r2SCAN+rVV10 run on C8H4Cl2N2 (C2/c) finished: hole mass (at 11° from a) = 2.0 m_e, hole mass (at 11° from the normal to the ab plane) = 3.4 m_e, hole mass (along b) = 4.4 m_e
DFT-r2SCAN run on ZnPd3O6 (Cmmm) finished: hole mass (along c) = 0.52 m_e, hole mass (along a) = 3.6 m_e, hole mass (along b) = 16 m_e
DFT-r2SCAN run on tetragonal barium molybdate(VI) finished: hole mass (in the ab plane) = 3.5 m_e, hole mass (along c) = 9.5 m_e
r2SCAN+rVV10 run on NaPbScCl6 (P-31c) finished: hole mass (in the ab plane) = 2.8 m_e, hole mass (along c) = 8.9 m_e
DFT-r2SCAN run on Ra3Yb4O9 (R32) finished: hole mass (in the ab plane) = 6.6 m_e, hole mass (along c) = 1.9 m_e
DFT-r2SCAN run on La4N2S3 (Pnnm) finished: hole mass (along a) = 0.89 m_e, hole mass (along c) = 0.89 m_e
DFT-r2SCAN run on InAl2P3 (Cc) finished: hole mass (at 13° from the normal to the ab plane) = 0.42 m_e, hole mass (at 13° from a) = 0.67 m_e, hole mass (along b) = 0.96 m_e
r2SCAN+rVV10 run on Ca3AlSb3 (Cmce) finished: hole mass (along c) = 0.58 m_e, hole mass (along b) = 0.73 m_e, hole mass (along a) = 0.78 m_e
r2SCAN+U run on Sr2MnPaO6 (I4/mmm) finished: hole mass (in the ab plane) = 3.9 m_e, hole mass (along c) = 0.58 m_e
DFT-r2SCAN run on Tl3Cd2SnF9 (P-3m1) finished: hole mass (in the ab plane) = 2.2 m_e, hole mass (along c) = 5.9 m_e
DFT-r2SCAN run on EuIr2P2 (P3221) finished: hole mass (in the ab plane) = 15 m_e, hole mass (along c) = 29 m_e
r2SCAN+U run on Li2NiMn(PO4)2 (P21/m) finished: hole mass (along b) = 28 m_e
r2SCAN+rVV10 run on Tl3Hg2Cl7 (I4/mmm) finished: hole mass (in the ab plane) = 1.1 m_e, hole mass (along c) = 14 m_e
r2SCAN+rVV10 run on CsRbTl2Te2 (P-3m1) finished: hole mass (in the ab plane) = 0.61 m_e, hole mass (along c) = 0.98 m_e
r2SCAN+rVV10 run on Rb2NaAlP2 (Ibam) finished: hole mass (along c) = 1.0 m_e, hole mass (along a) = 2.4 m_e
r2SCAN+rVV10 run on C16H24N2NiO10S2 (P-1) finished: hole mass (along a) = 1.9 m_e, hole mass (at 2° from the normal to the ac plane) = 44 m_e